Computed values

BaTlAs [P3m1], (11-20) surface, 4.6 Å film by MGGAC => WF 3.15 eV
In3Ir2, thin (0001)-oriented layer, ~11 Å thick, outermost In replaced by Cd by r2SCAN meta-GGA => WF 3.88 eV
cubic AlNbO6Sr2 [#225], point defect Fe_{Nb}, substitution level 1/4 by WC => theoretical largest eigenvalue gap in the neighborhood of the Fermi level 0.880 eV, theoretical E_gap (HOMO-LUMO) 0.697 eV
cubic NbTaVW (1 1 0) surface [#216], d_slab = 9.0 Å by HSE06 hybrid DFT => theoretical energy band gap 0.00 eV
monoclinic In2O9Y4 [#8] by DFT-LDA (remark: doubtful: it includes the strain energy of another functional's geometry) => energy relative to the composition-weighted average of Y2O3 and In2O3 in their C2/m forms 33.64 meV/atom
Hf2TaSe3Te3 [P1] by r2SCAN meta-GGA => density of states within about 0.4 eV of the Fermi energy 0.371 states/eV per atom
orthorhombic AsBa4H2Sb [#74] by PET-MAD-S 1.6 (machine-learned potential) => enthalpy of formation -1.10 eV atom⁻¹
cubic Mo15Ta [#221], neutral point defect Va_{Mo} (site 1 of 4), 32-site supercell by DFT-LDA => density of states within about 0.4 eV of the Fermi energy 0.654 states/eV per atom
tetragonal Ag2GaSiSr [#107] by rev-vdW-DF2 => density of states within about 0.2 eV of the Fermi energy 0.380 states/eV per atom
Hf3Co2Ge3 [Cmcm] by SevenNet-0 (machine-learned potential) => Debye temperature from elastic constants 250.2 K
In5Ga3Te2Se6 [Cm], sheet, 1 layer by rVV10 => valence band maximum below the vacuum level 5.84 eV
MgSnO2 [Pmm2], sheet, 1 layer by rVV10 (remark: doubtful) => electron affinity χ 2.42 eV
GaNbO4 [Pnc2] by HSE06 hybrid DFT => enthalpy of formation -2.45 eV atom⁻¹
orthorhombic AlLaZn (1 1 0) surface [#62], d_slab = 7.9 Å by r2SCAN meta-GGA => mean distance to the closest neighbouring atom 2.727 Å, film thickness t from the outermost nuclear positions 6.878 Å, min. internuclear distance 2.492 Å
Bi5SbTe2S7 [Cm] by MACE-MPA-0+D3(BJ) (machine-learned potential) => GH 15.68 GPa, VRH-averaged elastic modulus E 40.51 GPa, ω_max(Γ) of the simulation cell 263.9 1/cm, energy relative to the composition-weighted average of Bi5SbTe9 and Bi5SbS9 in their Cm forms -1.718 meV/atom, Hill-averaged Poisson ratio 0.292
tetragonal Fe5Ir4 (1 0 0) surface [#139], d_slab = 7.8 Å by r2SCAN meta-GGA => density of states within about 0.2 eV of the Fermi energy 1.127 states/eV per atom, spin polarization around the Fermi energy -20.19 %, largest on-site spin moment 3.262 μB